Calculated properties

Au2InAlS2Se2 in C2 | DFT-PBEsol (remark: without LO-TO splitting) | highest Γ-point phonon frequency: 452 1/cm
In5GaN2P2As2 in P1, triclinic | DFT-HSE06 | formation enthalpy: -0.10 eV atom⁻¹